Calculated properties

- monoclinic CsCu3Zn2V2O10Cl (space group C2): HSE06 theoretical band gap 3.2 eV
- tetragonal CaPdAl3 (space group I4mm): r²SCAN absorption of a small sphere in water (400 to 700 nm) 21 μm²/μm³, absorption of a small sphere in water (700 to 1350 nm) 4.3 μm²/μm³
- rhombohedral Ag6(TeO6)(O2) (space group R-3): r²SCAN elastic constant (C15) 4.5 GPa
- Zn2MnTa2O8 (space group C2/c): r²SCAN+U sizes of spin moments (with spin-orbit coupling, Mn) 4.24 μB